Simulation summary

Task: estimate the r2SCAN+rVV10 result for the rubidium gold phosphide Rb3Au3P2 (R-3m).
Answer: theoretical VBM–CBM gap 1.47 eV

Q: What does HSE06 give for the cesium strontium cadmium bromide Cs2SrCdBr6 (P-3m1)?
A: The theoretical VBM–CBM gap is 4.36 eV.

Task: estimate the r2SCAN+rVV10 result for the yttrium bismuth nitride YBiN2 (R-3m).
Answer: theoretical VBM–CBM gap 0.70 eV

Q: What does HSE06 give for molybdenum trioxide (MoO3) (R3c)?
A: The theoretical VBM–CBM gap is 3.82 eV.
In the lab, MoO3 (α, orthorhombic, Pnma) shows an optical gap of 3.1 eV (powder, 298 K, approximate, UV-Vis diffuse reflectance).

Q: What does HSE06 give for GaCsSeBr2 (P-1)?
A: The theoretical VBM–CBM gap is 3.88 eV.

Q: What does HSE06 give for the sodium lithium bromide NaLiBr2 (Pmn21)?
A: The theoretical VBM–CBM gap is 5.25 eV.

Task: estimate the r2SCAN+rVV10 result for Be2Sc3Si2As (P-6m2).
Answer: theoretical VBM–CBM gap 0.00 eV

Task: estimate the HSE06 result for K3Ta3O6(BO3)2 (P-62m).
Answer: theoretical VBM–CBM gap 4.25 eV
In the lab, it shows a band gap of 4.0 eV (powder, polymerisable complex gel synthesis).

Q: What does r2SCAN+rVV10 give for Ba3Pb5S8 (R3m)?
A: The theoretical VBM–CBM gap is 1.67 eV.

Q: What does r2SCAN+D4 give for HfSeS (P3m1)?
A: The theoretical VBM–CBM gap is 1.06 eV.

Q: What does HSE06 give for K2BeF4 (Pnma)?
A: The theoretical VBM–CBM gap is 9.63 eV.

Q: What does HSE06 give for TlF (P4/nmm)?
A: The theoretical VBM–CBM gap is 3.70 eV.

Q: What does HSE06 give for Al2In2AsP3 (Pc)?
A: The theoretical VBM–CBM gap is 2.32 eV.

Task: estimate the r2SCAN+rVV10 result for ThBeSi (P-6m2).
Answer: theoretical VBM–CBM gap 0.00 eV

Q: What does r²SCAN give for Cs2InCrI6 (Fm-3m)?
A: The theoretical VBM–CBM gap is 0.65 eV.

Q: What does HSE06 give for NaZrO(PO4) (C2/c)?
A: The theoretical VBM–CBM gap is 5.88 eV.

Task: estimate the r²SCAN result for Al5Ca7Si5H3 (P-6m2).
Answer: theoretical VBM–CBM gap 0.00 eV

Task: estimate the r²SCAN result for intermetallic Mg2Cd (Pnma).
Answer: theoretical VBM–CBM gap 0.00 eV

Q: What does HSE06 give for molybdenum oxytetrafluoride (MoOF4) (P21)?
A: The theoretical VBM–CBM gap is 5.59 eV.

Q: What does r²SCAN give for K2PtCl6-type potassium hexahydridosilicate?
A: The theoretical VBM–CBM gap is 2.53 eV.

Q: What does r²SCAN give for TlAlO2 (I-42d)?
A: The theoretical VBM–CBM gap is 3.03 eV.

Q: What does HSE06 give for HfSiTe4 (P21/m)?
A: The theoretical VBM–CBM gap is 0.00 eV.

Q: What does HSE06 give for Li4Br3Cl (R-3m)?
A: The theoretical VBM–CBM gap is 6.35 eV.

Q: What does HSE06 give for the cadmium cobalt oxide Cd3Co2O6 (C2/m)?
A: The theoretical VBM–CBM gap is 2.50 eV.